Simulation summary

A (100) film of Y₂Ge₃N₄O₃ (about 8 Å thick (on the ordered crystal's own axes), with P for the outermost N) was studied in DFT (r2SCAN), where its theoretical smallest valence-to-conduction band gap at the same k-point equals 0.412 eV. Within DFT (r2SCAN), BaO in P63/mmc is found to have a theoretical smallest valence-to-conduction band gap at the same k-point of 2.530 eV. Experimentally, BaO (NaCl type, Fm-3m) has a smallest direct gap of 3.98 eV (single crystal, 2 K, direct gap at X point). Within HISS, a (110) slab of NiRuTi₂Sb₂ in I4̄2d (10.6 Å film) is found to have a theoretical smallest valence-to-conduction band gap at the same k-point of 0.823 eV. Within HSE12, a (001) slab of marrite (PbAgAsS₃) (3.6 Å film) is found to have a theoretical smallest valence-to-conduction band gap at the same k-point of 2.825 eV. Within sX-LDA, a (010) slab of tin(II) oxide in P2₁2₁2₁ (13.6 Å film) is found to have a theoretical smallest valence-to-conduction band gap at the same k-point of 1.503 eV. Measurements on bulk SnO (P4/nmm) find a smallest direct gap of 2.5 eV. A (112̄0) slab of InHgPSe in R3m (6.3 Å film) was studied in hybrid DFT (HSE06), where its theoretical smallest valence-to-conduction band gap at the same k-point equals 1.721 eV. Within hybrid DFT (HSE06), ordered Mg₀.₅Cd₀.₂₅Hg₀.₂₅Se in Cm is found to have a theoretical smallest valence-to-conduction band gap at the same k-point of 1.836 eV and an orientationally averaged effective hole mass (harmonic average) of 0.385 m_0. The (010) surface of Cu2HgSiSSe3 in Cm (12.0 Å film) was studied in hybrid DFT (HSE06), where its theoretical smallest valence-to-conduction band gap at the same k-point equals 1.561 eV. CsH2N in P21/m was studied in DFT (PBEsol), where its theoretical smallest valence-to-conduction band gap at the same k-point equals 2.006 eV. Within HSE12, SnIn₂O₅ in Cmcm is found to have a theoretical smallest valence-to-conduction band gap at the same k-point of 3.559 eV. Within HSEsol, a (101̄0) slab of CuMgAs in P6₃mc (10.6 Å film) (remark: doubtful: the gap is so narrow that the bands may be crossed or inverted) is found to have a theoretical smallest valence-to-conduction band gap at the same k-point of 0.368 eV. A (112̄0) slab of ordered K₂Mg₀.₅Cd₀.₅Sn in P6̄m2 (7.8 Å film) was studied in hybrid DFT (HSE06), where its theoretical smallest valence-to-conduction band gap at the same k-point equals 0.174 eV. Within LDA+SOC, a sheet of uranium difluoride dioxide in R3̄m (1 layer) is found to have a theoretical smallest valence-to-conduction band gap at the same k-point of 1.879 eV. Within DFT (r2SCAN), a (100) slab of ordered In₀.₂Ga₀.₈P₀.₄As₀.₆ in I4̄m2 (8.0 Å film) is found to have a theoretical smallest valence-to-conduction band gap at the same k-point of 1.557 eV. HgPb₂O₂Cl₂ in C2/m was studied in DFT-LDA, where its theoretical smallest valence-to-conduction band gap at the same k-point equals 2.176 eV. Within HISS, the (100) surface of Be2Y2SiO7 in P-421m (7.3 Å film) is found to have a theoretical smallest valence-to-conduction band gap at the same k-point of 6.201 eV. Within HSE03, a (010) slab of Al₂InAs₃ in Cc (12.3 Å film) is found to have a theoretical smallest valence-to-conduction band gap at the same k-point of 2.006 eV. A (010) slab of CaAs₂ in Pnma (3.8 Å film) was studied in hybrid DFT (HSE06), where its theoretical smallest valence-to-conduction band gap at the same k-point equals 0.959 eV. A (010) slab of SrLiAs in Pnma (11.2 Å film) was studied in sX-LDA, where its theoretical smallest valence-to-conduction band gap at the same k-point equals 1.208 eV. Within r2SCAN+rVV10, Pb2CdS2Se in P1 is found to have a theoretical smallest valence-to-conduction band gap at the same k-point of 1.233 eV. A (112̄0) slab of ordered Cd₀.₂₅Hg₀.₇₅Te in R3m (4.6 Å film) was studied in HISS, where its theoretical smallest valence-to-conduction band gap at the same k-point equals 2.340 eV. Within hybrid DFT (HSE06), a (11-20) film of ZnKP (about 8 Å thick) is found to have a theoretical smallest valence-to-conduction band gap at the same k-point of 2.175 eV. Within HSE12s, a (100) slab of MgK₂H₄ in I4/mmm (10.0 Å film) is found to have a theoretical smallest valence-to-conduction band gap at the same k-point of 3.358 eV.